First-principles data

Cu2NiSe3 [P-6m2] was studied in HSE06, where its magnetic moment equals 0.25 μ_B/atom.
Within PBEsol, CaCoSi2O6 pyroxene (-2% uniaxial deformation along [010]) is found to have a magnetic moment of 0.30 μ_B/atom.
orthorhombic Ti11Cr2In3 [Pmm2, orthorhombic] was studied in PBE, where its magnetic moment equals 0.09 μ_B/atom.
monoclinic Ba2CoGa3O8 [P2_1, monoclinic] was studied in PBE+U, where its magnetic moment equals 0.00 μ_B/atom.
Within LDA, BiVS4 [P-6m2] (-2.4% uniaxial strain along [1-100]) is found to have a magnetic moment of 0.11 μ_B/atom.
Within PBEsol, tetragonal LiFeAs [P4/nmm, tetragonal] is found to have a magnetic moment of 0.10 μ_B/atom.
Within r2SCAN, NiTe [P63/mmc] (on the lattice of PdTe) is found to have a magnetic moment of 0.09 μ_B/atom.
In the lab, MnSi (P213) shows a saturation moment per atom of 0.2 μB (below Curie temperature). B20 MnSi [P2_13, cubic] was studied in PBEsol, where its magnetic moment equals 0.46 μ_B/atom.
monoclinic CrPtS4 [P2/m, monoclinic] (+0.75% uniaxial deformation along [001]) was studied in PBE, where its magnetic moment equals 0.41 μ_B/atom.
orthorhombic Li2HgCrF7 [Ima2, orthorhombic] was studied in PBE+U, where its magnetic moment equals 0.27 μ_B/atom.
hexagonal Y2MnCoO6 [P-6m2, hexagonal] ((11-20) biaxial strain, ε = +1%) was studied in PBEsol (remark: not the ground state), where its magnetic moment equals 0.56 μ_B/atom.
rhombohedral MnCo [R-3m, rhombohedral] (-2% uniaxial deformation along [11-20]) was studied in PBE (remark: doubtful), where its magnetic moment equals 0.29 μ_B/atom.
Within optB88-vdW, a nanosheet of VS2 (using the SnS2 cell parameters) is found to have a magnetic moment of 0.34 μ_B/atom.
Within PBE, cubic V3Fe2Si [Fd-3m, cubic] is found to have a magnetic moment of 0.08 μ_B/atom.
tetragonal Cs3CoBr5 [I4/mcm, tetragonal] ((001) biaxial strain, ε = -1%) was studied in rSCAN, where its magnetic moment equals 0.33 μ_B/atom.
Within MS2, monoclinic MnGaSe2Br [P2/m, monoclinic] (remark: not the ground state) is found to have a magnetic moment of 1.00 μ_B/atom.
Within PBE+U, Na3Mn6O13 [C2/m] is found to have a magnetic moment of 0.86 μ_B/atom.
Within PBE+U, Na2V2B2O7 [P-31c] is found to have a magnetic moment of 0.00 μ_B/atom.
Experimentally, LaFeO3 (orthorhombic perovskite, Pnma) at ambient pressure has a saturation moment per atom of 0.0088 μB (single crystal, in a saturating field, weak ferromagnetic moment of canted antiferromagnet, bulk). Within HSE06, cubic LaFeO3 [Pm-3m, cubic] (at p = 2 GPa) is found to have a magnetic moment of 1.00 μ_B/atom.
β-CrPO4 [Cmcm] was studied in PBE (remark: not the ground state), where its magnetic moment equals 0.50 μ_B/atom.
Experiment gives FeCr2S4 (spinel, Fd-3m) at ambient pressure a saturation moment per atom of 0.214 μB. Within PBE, cubic FeCr2S4 [Fd-3m, cubic] (at p = 5 GPa) is found to have a magnetic moment of 0.29 μ_B/atom.
Within PBE+U, Cs2CoC2O6 [Fdd2] is found to have a magnetic moment of 0.00 μ_B/atom.
Within r2SCAN, Ni2InCrO5 [Cmcm] is found to have a magnetic moment of 0.00 μ_B/atom.
When unstrained MnFeCoNi (fcc, Fm-3m) is measured, the saturation moment per atom is 0.19 μB (as-cast, not at 0 K). monoclinic MnFeCoNi [P2/m, monoclinic] ((001)-plane biaxial strain: -2.25%, cell clamped out of plane) was studied in PBE, where its magnetic moment equals 1.09 μ_B/atom.